Simulation summary

Formula, Symmetry, Case, Method, Result
Ti4Mo, P21/m, -, GGA-PBEsol, volume 16 Å³ per atom
CaGa2Pt, Cmcm, "(001) surface plane, 13.8 Å film", GGA-PBEsol, surface energy 1.2 J/m²